Simulation summary

Within HSE06 on r2SCAN geometries, an O atom (bonded to 1 In and 2 Ga at 1.93 to 2.08 Å) in a-InGaZnO4 obtained at a quenching rate of 270 K ps⁻¹ (pristine, quenched model 3) (remark: such values missed their lab check; a learned potential made the glass; the sign means little, as η is near 1) is found to have a quadrupole coupling C_Q of ¹⁷O of -4.30 MHz.